Crystal, System, Functional, Permanent dipole moment (PDM) [D]
gaseous GeH3(NHMe), name: (methylamino)germane, ωB97M-V without VV10//ωB97X-D3(BJ), 0.86